ordered In0.75Ga0.25P (space group P-4m2), biaxial ε_∥ = -1.6%, (001) plane | GFN1-xTB (tight binding) | energy relative to the unstrained cell 3.491 meV/atom | mean in-plane stress, positive in tension -1.394 GPa